At the r2SCAN+rVV10 level, Sc2S5 (space group Fmmm, #69) shows a magnetic moment of 0.00 μB/atom.

According to r2SCAN meta-GGA, Ti4In3B2 (space group Cmmm, #65) (remark: the magnetic order is undecided) has a magnetic moment of 0.00 μB/atom.

At the r2SCAN meta-GGA level, Mo4Ir5Ge (space group P21/m, #11) shows a magnetic moment of 0.00 μB/atom.

At the r2SCAN meta-GGA level, NaWSi2 (space group P21/m, #11) shows a magnetic moment of 0.00 μB/atom.

At the r2SCAN meta-GGA level, Fe2BeSi (space group I4/mmm, #139) shows a magnetic moment of 0.00 μB/atom.

According to r2SCAN meta-GGA, ordered BaSn0.5Ge0.5O3 (space group P212121, #19) has a magnetic moment of 0.00 μB/atom.

At the r2SCAN+rVV10 level, AlSCl7 (trichlorosulfonium tetrachloroaluminate) (space group Pc, #7) shows a magnetic moment of 0.00 μB/atom.

According to r2SCAN meta-GGA, CuIn2GeO6 (space group C2/m, #12) has a magnetic moment of 0.00 μB/atom.

At the r2SCAN meta-GGA level, Ta2O2N (space group C2, #5) shows a magnetic moment of 0.00 μB/atom.

According to r2SCAN meta-GGA, ScTa6Ge (space group Pm, #6) (remark: the magnetic order is undecided) has a magnetic moment of 0.01 μB/atom.

According to HSE06+D3, Ag3CuTeS (space group P1) has a magnetic moment of 0.00 μB/atom.

At the r2SCAN meta-GGA level, NaAgO2 (space group C2/m, #12) shows a magnetic moment of 0.00 μB/atom.

According to r2SCAN meta-GGA, SrTiInSi2 (space group Cmc21, #36) has a magnetic moment of 0.00 μB/atom.

According to r2SCAN meta-GGA, Co2CuGe3 (space group P63/mcm) has a magnetic moment of 0.00 μB/atom.

At the r2SCAN meta-GGA level, BaTiP2 (space group I-42d, #122) shows a magnetic moment of 0.00 μB/atom.

According to r2SCAN+rVV10, PtWCl6 (space group R-3, #148) has a magnetic moment of 0.00 μB/atom.

At the r2SCAN+rVV10 level, YC (yttrium monocarbide) (space group Pbam, #55) (remark: the magnetic order is undecided) shows a magnetic moment of 0.02 μB/atom.

According to r2SCAN meta-GGA, orthorhombic-I hafnium dioxide (space group Pbca, #61) has a magnetic moment of 0.00 μB/atom.

At the r2SCAN+U level, ZrTiO3 (space group Pca21, #29) shows a magnetic moment of 0.00 μB/atom.

According to r2SCAN meta-GGA, Li2NiSc2S5 (space group R-3m) (remark: the magnetic order is undecided) has a magnetic moment of 0.15 μB/atom.

According to r2SCAN meta-GGA, Pt3AgO (space group P2/m, #10) (remark: the magnetic order is undecided) has a magnetic moment of 0.14 μB/atom.

At the r2SCAN meta-GGA level, Co5AlSi2 (space group P4/mmm, #123) shows a magnetic moment of 0.75 μB/atom.

At the r2SCAN meta-GGA level, NbPO5 (niobium oxide phosphate) (space group C2/c, #15) shows a magnetic moment of 0.00 μB/atom.

According to r2SCAN meta-GGA, HfFeSi (space group P-62m, #189) has a magnetic moment of 0.00 μB/atom.